Computed values

| compound | symmetry | method | result |
|---|---|---|---|
| ordered BaIn1.5Al2.5 | P-4m2 | DFT (r2SCAN) | states at the Fermi level per eV per atom of its element (Ba 5d) 0.19; states at the Fermi level per eV per atom of its element (In 5s) 0.039; states at the Fermi level per eV per atom of its element (In 5p) 0.17; states at the Fermi level per eV per atom of its element (Al 3p) 0.17 |
| intermetallic Ba3Au2Bi4 | C2/m | r²SCAN+rVV10 | states at the Fermi level per eV per atom of its element (Ba 5d) 0.30; states at the Fermi level per eV per atom of its element (Au 5d) 0.054; states at the Fermi level per eV per atom of its element (Bi 6s) 0.050; states at the Fermi level per eV per atom of its element (Bi 6p) 0.38 |
| intermetallic Sr4Pd2Pt | R-3m | DFT (r2SCAN) | states at the Fermi level per eV per atom of its element (Sr 4d) 0.42; states at the Fermi level per eV per atom of its element (Pd 4d) 0.090; states at the Fermi level per eV per atom of its element (Pt 5d) 0.12 |
| Li2CrHfS4 | P2/m | DFT (r2SCAN) | states at the Fermi level per eV per atom of its element (Cr 3d) 1.15; states at the Fermi level per eV per atom of its element (Hf 5d) 0.41; states at the Fermi level per eV per atom of its element (S 3p) 0.14 |
| Sc6As3P2S | C2/m | DFT (r2SCAN) | states at the Fermi level per eV per atom of its element (Sc 3d) 0.28; states at the Fermi level per eV per atom of its element (As 4s) 0.001; states at the Fermi level per eV per atom of its element (As 4p) 0.054; states at the Fermi level per eV per atom of its element (P 3p) 0.047; states at the Fermi level per eV per atom of its element (S 3p) 0.033 |
| intermetallic Y3TiBi5 | P6_3/mcm | r²SCAN+rVV10 | states at the Fermi level per eV per atom of its element (Y 4d) 0.29; states at the Fermi level per eV per atom of its element (Ti 3d) 0.59; states at the Fermi level per eV per atom of its element (Bi 6s) 0.010; states at the Fermi level per eV per atom of its element (Bi 6p) 0.30 |
| Mg2RuSi2 | C2/m | DFT (r2SCAN) | states at the Fermi level per eV per atom of its element (Ru 4d) 0.70; states at the Fermi level per eV per atom of its element (Si 3p) 0.35 |
| intermetallic LaMg2Ni | Cmcm | DFT (r2SCAN) | states at the Fermi level per eV per atom of its element (La 5d) 1.07; states at the Fermi level per eV per atom of its element (La 4f) 0.11; states at the Fermi level per eV per atom of its element (Ni 3d) 0.37 |
| magnesium silver germanide (Mg2AgGe) | P4/mmm | DFT (r2SCAN) | states at the Fermi level per eV per atom of its element (Ag 4d) 0.027; states at the Fermi level per eV per atom of its element (Ge 4s) 0.052; states at the Fermi level per eV per atom of its element (Ge 4p) 0.44 |
| strontium calcium lanthanum sulfide (Sr2CaLaS4) | P2/m | r²SCAN+rVV10 | states at the Fermi level per eV per atom of its element (Sr 4d) 0.30; states at the Fermi level per eV per atom of its element (Ca 3d) 0.21; states at the Fermi level per eV per atom of its element (La 5d) 0.83; states at the Fermi level per eV per atom of its element (La 4f) 0.098; states at the Fermi level per eV per atom of its element (S 3p) 0.031 |
| scandium niobium phosphide (ScNbP) | Pnma | DFT (r2SCAN) | states at the Fermi level per eV per atom of its element (Sc 3d) 0.54; states at the Fermi level per eV per atom of its element (Nb 4d) 0.55; states at the Fermi level per eV per atom of its element (P 3p) 0.059 |
| Ta5AlB2 | I4/mcm | DFT (r2SCAN) | states at the Fermi level per eV per atom of its element (Ta 5d) 0.54; states at the Fermi level per eV per atom of its element (Al 3p) 0.098; states at the Fermi level per eV per atom of its element (B 2p) 0.083 |
| intermetallic NbIrIn | P-62m | DFT (r2SCAN) | states at the Fermi level per eV per atom of its element (Nb 4d) 0.64; states at the Fermi level per eV per atom of its element (Ir 5d) 0.31; states at the Fermi level per eV per atom of its element (In 5s) 0.009; states at the Fermi level per eV per atom of its element (In 5p) 0.18 |
| intermetallic ScCdSn | Cmmm | DFT (r2SCAN) | states at the Fermi level per eV per atom of its element (Sc 3d) 0.81; states at the Fermi level per eV per atom of its element (Cd 4d) 0.006; states at the Fermi level per eV per atom of its element (Sn 5s) 0.038; states at the Fermi level per eV per atom of its element (Sn 5p) 0.18 |
| intermetallic Nb14IrGa | Cmmm | DFT (r2SCAN) | states at the Fermi level per eV per atom of its element (Nb 4d) 0.75; states at the Fermi level per eV per atom of its element (Ir 5d) 0.31; states at the Fermi level per eV per atom of its element (Ga 4s) 0.059; states at the Fermi level per eV per atom of its element (Ga 4p) 0.29 |
| intermetallic Y2Rh4Sn3 | Cmce | DFT (r2SCAN) | states at the Fermi level per eV per atom of its element (Y 4d) 0.58; states at the Fermi level per eV per atom of its element (Rh 4d) 0.50; states at the Fermi level per eV per atom of its element (Sn 5s) 0.046; states at the Fermi level per eV per atom of its element (Sn 5p) 0.40 |
| intermetallic BaSrPdAu | F-43m | DFT (r2SCAN) | states at the Fermi level per eV per atom of its element (Ba 5d) 0.95; states at the Fermi level per eV per atom of its element (Sr 4d) 0.50; states at the Fermi level per eV per atom of its element (Pd 4d) 0.10; states at the Fermi level per eV per atom of its element (Au 5d) 0.038 |
| intermetallic MnCo5 | P-62m | DFT (r2SCAN) | states at the Fermi level per eV per atom of its element (Mn 3d) 0.49; states at the Fermi level per eV per atom of its element (Co 3d) 0.63 |
| intermetallic Ni15Al4Sn | P4/mmm | DFT (r2SCAN) | states at the Fermi level per eV per atom of its element (Ni 3d) 0.61; states at the Fermi level per eV per atom of its element (Al 3p) 0.13; states at the Fermi level per eV per atom of its element (Sn 5s) 0.064; states at the Fermi level per eV per atom of its element (Sn 5p) 0.16 |
| intermetallic SmZn12 | I4/mmm | DFT (r2SCAN) | states at the Fermi level per eV per atom of its element (Sm 5d) 0.52; states at the Fermi level per eV per atom of its element (Zn 3d) 0.005 |
| intermetallic Sr2IrSn2 | C2/m | DFT (r2SCAN) | states at the Fermi level per eV per atom of its element (Sr 4d) 0.43; states at the Fermi level per eV per atom of its element (Ir 5d) 0.61; states at the Fermi level per eV per atom of its element (Sn 5s) 0.031; states at the Fermi level per eV per atom of its element (Sn 5p) 0.55 |
| potassium uranium hafnium sulfide (K3U2HfS6) | C2/m | DFT (r2SCAN) | states at the Fermi level per eV per atom of its element (U 6d) 0.77; states at the Fermi level per eV per atom of its element (U 5f) 0.25; states at the Fermi level per eV per atom of its element (Hf 5d) 1.17; states at the Fermi level per eV per atom of its element (S 3p) 0.076 |
| europium manganese oxide (EuMn2O8) | P-3m1 | r²SCAN+rVV10 | states at the Fermi level per eV per atom of its element (Eu 5d) 0.071; states at the Fermi level per eV per atom of its element (Eu 4f) 2.81; states at the Fermi level per eV per atom of its element (Mn 3d) 0.42; states at the Fermi level per eV per atom of its element (O 2p) 0.11 |
| intermetallic BaYMg4 | F-43m | DFT (r2SCAN) | states at the Fermi level per eV per atom of its element (Ba 5d) 0.84; states at the Fermi level per eV per atom of its element (Y 4d) 1.55 |
| yttrium zinc fluoride (YZnF6) | Fm-3m | DFT (r2SCAN) | states at the Fermi level per eV per atom of its element (Y 4d) 0.043; states at the Fermi level per eV per atom of its element (Zn 3d) 0.75; states at the Fermi level per eV per atom of its element (F 2p) 0.29 |
| intermetallic MgPdCuAu | Pmmm | DFT (r2SCAN) | states at the Fermi level per eV per atom of its element (Pd 4d) 0.088; states at the Fermi level per eV per atom of its element (Cu 3d) 0.067; states at the Fermi level per eV per atom of its element (Au 5d) 0.040 |
| intermetallic HfMnAu6 | C2/m | DFT (r2SCAN) | states at the Fermi level per eV per atom of its element (Hf 5d) 0.83; states at the Fermi level per eV per atom of its element (Mn 3d) 0.25; states at the Fermi level per eV per atom of its element (Au 5d) 0.076 |
| intermetallic Ta3Mn2 | P4/mmm | DFT (r2SCAN) | states at the Fermi level per eV per atom of its element (Ta 5d) 0.28; states at the Fermi level per eV per atom of its element (Mn 3d) 0.25 |
| Ta2InB | P63/mmc | DFT (r2SCAN) | states at the Fermi level per eV per atom of its element (Ta 5d) 0.38; states at the Fermi level per eV per atom of its element (In 5s) 0.006; states at the Fermi level per eV per atom of its element (In 5p) 0.085; states at the Fermi level per eV per atom of its element (B 2p) 0.023 |
| intermetallic Ca3PdAg2 | P4/mmm | DFT (r2SCAN) | states at the Fermi level per eV per atom of its element (Ca 3d) 0.61; states at the Fermi level per eV per atom of its element (Pd 4d) 0.079; states at the Fermi level per eV per atom of its element (Ag 4d) 0.028 |
| intermetallic Au7Zn2Al | P3m1 | DFT (r2SCAN) | states at the Fermi level per eV per atom of its element (Au 5d) 0.088; states at the Fermi level per eV per atom of its element (Zn 3d) 0.007; states at the Fermi level per eV per atom of its element (Al 3p) 0.44 |
| Ti5As3N | P6_3/mcm | DFT (r2SCAN) | states at the Fermi level per eV per atom of its element (Ti 3d) 1.14; states at the Fermi level per eV per atom of its element (As 4s) 0.019; states at the Fermi level per eV per atom of its element (As 4p) 0.099; states at the Fermi level per eV per atom of its element (N 2p) 0.10 |